First-principles data

| Formula | Symmetry | System | Theory | Remark | Classical barrier to hole trapping by the defect in charge state +1, from configuration-coordinate curves [eV] |
|---|---|---|---|---|---|
| monoclinic HfO2 | P21/c | Os on Hf's site, net spin 2 μB at charge +2 and 3 μB at charge +1 | r²SCAN | a lower electronic state was found; the carrier changes its orbital on the way; the host also self-traps holes; from an extrapolated curve; such barriers missed their lab check, and real ones can be far lower | 0.04 |